Compound & Symmetry & Case & Method & Remark & Result \\
\hline
SrBi2O4 & C2/m & K substituting for Sr, 1 in 4 & rev-vdW-DF2 & doubtful: it includes the strain energy of another functional's geometry & energy of substitution 4.74 eV \\
Cs4TeHI & I4mm & (100) surface, 5.6 Å film & r²SCAN & - & surface energy σ 0.13 J/m2 \\
Mn4Co8Al2SnSi & C2/m & - & HSE & - & net magnetic moment μ 1.66 μB/atom \\
ZnInPS & R3m & - & vdW-DF2 & - & effective mass of electrons 0.09 m0 \\
Al3Zn & #123 & - & HSE & - & DOS near E_F (about ±0.2 eV) 0.327 states/eV per atom \\
ordered In0.75Ga0.25Te0.375Se0.375S0.25 & #8 & - & MACE-MPA-0+D3(BJ) (machine-learned potential) & - & ΔE_f -0.44 eV per atom \\
HfMgAs2 & #166 & (10-10) surface plane, film thickness 4.4 Å & r²SCAN & - & electron work function 4.60 eV \\
Sn2Al2Sr3 & #71 & (1 0 0) surface plane, film thickness 6.7 Å & GGA-PBEsol & - & electron work function 3.23 eV \\